Simulation summary

bare Mo(110), surface Mo atom (bonded to 10 Mo, and to Cl and Hf of the adsorbate; level with the adsorbate-free surface's top heavy atom; one of 2 alike) beside intact adsorbed HfCp2Cl2, coverage 0.89 per nm² by r2SCAN ΔSCF on r2SCAN+rVV10 geometries (remark: its lab check passed, but had no case like this; at best metastable, as a reacted form is lower) => molybdenum 3d5/2 electron binding energy below the Fermi level after calibration against a single experimental peak 227.77 eV, Mo 3d5/2 chemical shift referenced to the substrate's own Mo 3d5/2 line -0.13 eV, Mo 3d5/2 XPS shift due to initial-state effects, measured from the substrate's own peak -0.06 eV, screening component of the substrate-referenced molybdenum 3d5/2 binding-energy shift -0.07 eV
bare Ir(111), Mo atom (in C4MoO4; bonded to 4 C, and to 3 Ir of the surface) of reacted Mo(CO)6 (split into C4MoO4 (on Ir) and 2 × CO (on Ir)), coverage 0.98 per nm² by PBEsol ΔSCF on r2SCAN+rVV10 geometries (remark: its lab check passed, but had no case like this; its calibration, in a metal, may not carry over; other products may be lower; less sure for a transition metal in a compound) => molybdenum 3d5/2 electron binding energy below the Fermi level after calibration against a single experimental peak 227.49 eV
W(110) (clean surface), Mo atom (bonded to 6 C) of intact adsorbed Mo(CO)6, adsorbate coverage of 0.88 per nm² by RPBE ΔSCF on r2SCAN+rVV10 geometries (remark: its lab check passed, but had no case like this; its calibration, in a metal, may not carry over; at best metastable, as a reacted form is lower; less sure for a transition metal in a compound) => molybdenum 3d5/2 electron binding energy below the Fermi level after calibration against a single experimental peak 227.90 eV